Calculated properties

At the PBEsol level, the band of the scissor of NH2 bonded to Mo (one mode per cell) at the reacting site after the step O-MoOCl3* + NH3 → O-MoOCl2(NH2)* + HCl (earlier: MoOCl4 binds at O-H and loses Cl as HCl) on alpha-cristobalite SiO2 (101) surface carrying 4.9 × 10¹⁴ single silanols/cm² (1.6 nm² supercell) (remark: not checked against measurements; the product may have lower forms; rough, from few k-points) shows an infrared intensity per cell, sum of the two in-plane polarizations of 100 km/mol.
According to rev-vdW-DF2, the band of the C-C stretch of CH bonded to two C and Ru (the lower in wavenumber of 2 such; one mode per cell) at the reacting site after the step RuCp2 → Ru(C5H5)* + C5H5* on clean (110) surface of tantalum (1.2 nm² supercell) (remark: not checked against measurements; the product may have lower forms) has an infrared intensity per cell for polarization perpendicular to the surface of 1.0 km/mol.
At the r2SCAN+rVV10 level, the band of the Si-H stretch of SiH bonded to Cl and two Si (one mode per cell) at the reacting site before the step Cl* + H* → HCl(g) (with both atoms from the first of two neighbouring top atoms that aren't dimerised (SiH-Cl and SiH-H); each site atom also has an outer H) on otherwise H-covered Si(001)-2×1 (2.4 nm² cell) (remark: not checked against measurements) shows an infrared intensity per cell for polarization perpendicular to the surface of 0.3 km/mol.
According to rev-vdW-DF2, the band of the bend of NH bonded to two Si (one mode per cell) at the reacting site after the step N-H* + SiPh(OMe)3 → N-SiPh(OMe)2* + MeOH on (0001) surface of β-Si3N4 bearing 6.0 NH2 and 6.0 NH per square nanometer (1.5 nm² supercell) (remark: not checked against measurements; the product may have lower forms) has an infrared intensity per cell for polarization perpendicular to the surface of 88 km/mol.
At the PBEsol level, the band of the antisymmetric C-H stretch of CH3 bonded to N (the higher in wavenumber of 2 such; 2 modes per cell) at the reacting site before the step O-H* + O-SiMe2(NMe2)* → (O)2SiMe2* + HNMe2 (earlier: SiMe2(NMe2)2 binds at O-H and loses NMe2 as HNMe2) on a-InGaZnO4 with 6.9 surface OH sites per nm² (1.2 nm² supercell) (remark: not checked against measurements; one small patch, and a learned potential made the glass) shows an infrared intensity per cell for polarization perpendicular to the surface of 1.2 km/mol.
According to PBEsol, the band of the wag of CH2 bonded to O and Ru (one mode per cell) at the reacting site after the step OMe* → H2C=O* + H* (earlier: OMe is adsorbed alone) on clean (0001) surface of ruthenium (1.0 nm² supercell) (remark: not checked against measurements; the product may have lower forms) has an infrared intensity per cell for polarization perpendicular to the surface of 0.0 km/mol.
According to rev-vdW-DF2, the band of the antisymmetric deformation of CH3 bonded to Si (mixed with the umbrella of CH3 bonded to N; 4 modes per cell) at the reacting site after the step SiMe2(NMe2)2 → SiMe2(NMe2)* + NMe2* on clean monoclinic HfO2(-111) surface (1.3 nm² supercell) (remark: not checked against measurements; the product may have lower forms) has an infrared intensity per cell for polarization perpendicular to the surface of 2.6 km/mol.